Computed values

Mn$_{4}$TiTaB$_{2}$ (space group Amm2), +2.4% axial strain in the [100] direction; PBEsol; atomic volume: 11 Å3/atom